Simulation summary

Q: What does PBEsol give for a MoTaCN(11-20) slab [P-6m2] (film thickness 7.2 Å)?
A: The mean distance to the nearest neighbour is 2.055 Å, the distance between the film's outermost nuclei is 6.025 Å and the shortest distance between two atoms is 1.993 Å.

Task: estimate the PBEsol result for a ReSTe(001) slab [F-43m] (film thickness 5.0 Å).
Answer: mean distance to the nearest neighbour 2.445 Å, distance between the film's outermost nuclei 3.316 Å and shortest distance between two atoms 2.297 Å

Q: What does PBE give for an YLuO3(11-20) slab [P3m1] (film thickness 3.6 Å)?
A: The mean distance to the nearest neighbour is 2.086 Å, the distance between the film's outermost nuclei is 2.256 Å and the shortest distance between two atoms is 2.056 Å.

Q: What does PBEsol give for a SnNiAg2(100) slab [P4/nmm] (film thickness 4.2 Å)?
A: The mean distance to the nearest neighbour is 2.612 Å, the distance between the film's outermost nuclei is 2.356 Å and the shortest distance between two atoms is 2.524 Å.